First-principles data

crystal	symmetry	theory	remark	result
MnRh2Te4	Fd-3m	r2SCAN+rVV10	-	average volume per atom 25 Å^3/atom
Co8NiSi4B2	I-42m	r2SCAN	-	G-modulus 113 GPa; elastic modulus (E) 291 GPa; lateral contraction ratio ν 0.29; density 7.34 g/cm³; B 230 GPa; universal elastic anisotropy index 0.02
KBiMgF6	P-31c	r2SCAN	-	average volume per atom 17 Å^3/atom
SiSeS	Ima2	r2SCAN+rVV10	-	band gap pressure coefficient -234 meV/GPa; computed band gap volume deformation potential 2.64 eV; computed volume deformation potential of the minimum direct band gap 1.44 eV; B 11.3 GPa
V3S	P4_2/nbc	r2SCAN	-	bulk elastic modulus 215 GPa
NbS	Pnma	r2SCAN	-	mean Bader atomic volume of niobium 13.7 Å^3; mean Bader atomic volume of sulfur 18.4 Å^3
MnCu7	Fm-3m	r2SCAN	-	volume-normalized absorption cross section of a small nanosphere in water (400–700 nm) 19 μm²/μm³; volume-normalized absorption cross section of a small nanosphere in water (700–1350 nm) 3.1 μm²/μm³
NaAgAl2S4	I-42m	r2SCAN	-	r2SCAN band gap without spin-orbit coupling 2.63 eV
Sc4NiAu3	P4/mmm	r2SCAN	-	volume-normalized absorption cross section of a small nanosphere in water (400–700 nm) 25 μm²/μm³; volume-normalized absorption cross section of a small nanosphere in water (700–1350 nm) 9.9 μm²/μm³
K2AgFeCl6	P2_1/c	r2SCAN+U+rVV10	-	total magnetic moment per atom 0.0 μB/atom
tetragonal CsAuBr3 perovskite	-	r2SCAN+rVV10	-	mean Bader atomic volume of cesium 39.4 Å^3; mean Bader atomic volume of gold 21.2 Å^3; mean Bader atomic volume of bromine 35.1 Å^3
Sr3FeMoO7	I4mm	r2SCAN+U	-	G-modulus 66.0 GPa; elastic modulus (E) 169 GPa; lateral contraction ratio ν 0.28; density 5.40 g/cm³; B 128 GPa; universal elastic anisotropy index 0.24
RbHgNpTe3	Cmcm	r2SCAN+rVV10	-	electron effective mass for density of states calculations 0.21 m₀; effective density of states in the conduction band at 300 K 2.3e+18 cm^-3; energy of the next same-spin conduction band above the lowest conduction band 0.60 eV; absolute energy difference between the majority- and minority-spin conduction band edges 0.06 eV; m_h* 0.59 m₀; DOS effective mass m*_DOS (holes) 0.82 m₀
Mn2Pd8P	Immm	r2SCAN	-	principal component of the electric field gradient at the manganese site -1.03 ×10²¹ V/m²; electric field gradient asymmetry η at the manganese nucleus 0.24; magnitude of C_Q(Mn) 8.19 MHz; position of the highest-frequency peak in the manganese NQR spectrum 2.43 MHz; principal component of the electric field gradient at the phosphorus site 5.43 ×10²¹ V/m²; electric field gradient asymmetry η at the phosphorus nucleus 0.41
Sr2MgPt3Zn4	P-4m2	r2SCAN	-	principal component of the electric field gradient at the strontium site 3.23 ×10²¹ V/m²; electric field gradient asymmetry η at the strontium nucleus 0.18; magnitude of C_Q(Sr) 23.8 MHz; position of the highest-frequency peak in the strontium NQR spectrum 3.96 MHz; principal component of the electric field gradient at the magnesium site 0.64 ×10²¹ V/m²; electric field gradient asymmetry η at the magnesium nucleus 0.00
NbTcO4	I41md	r2SCAN	-	energy above the convex hull 8 meV per atom; cohesive energy E_c 6.31 eV atom⁻¹; density 6.24 g/cm³
Mg5AuGa2	Pbam	r2SCAN	-	Fermi-level density of states 0.31 per eV per atom
NbPd5As	P4/mmm	r2SCAN	-	net magnetization 0.053 T; spin polarization at E_F 39 %
MnAsTe4	P2/m	r2SCAN+rVV10	-	total magnetic moment per atom 0.4 μB/atom
Ac4O2Se3F2	P-3m1	r2SCAN	-	CBM effective mass 0.63 m₀
K3La2PmTe6	C2/m	r2SCAN+rVV10	-	Pm–Te nearest-neighbor distance 3.18 Å; La–Te nearest-neighbor distance 3.23 Å; K–Te nearest-neighbor distance 3.50 Å
Ca3Pt2Ge3	Cmcm	r2SCAN	metallic, and in good metals electrons carry most of the heat	bulk-to-shear modulus ratio 1.98; speed of longitudinal sound waves 4.21 km/s; v_t 2.31 km/s; average elastic wave velocity v_m 2.58 km/s; θ_D 278 K; minimum lattice thermal conductivity 0.64 W/m-K
CaLaAsSe	R3m	r2SCAN+rVV10 shifted to the HSE06 gap	-	computed offset of the absorption onset above the band gap 0.49 eV; direct absorption onset at α = 10 μm⁻¹ 2.03 eV; optical absorption coefficient for vertical transitions at a wavelength of 589 nm 13 per μm; ideal PCE at 0.5 μm absorber thickness (direct transitions only) 17.9 %
Li6Pu2O7	P-1	HSE06	-	computed VBM–CBM gap 3.0 eV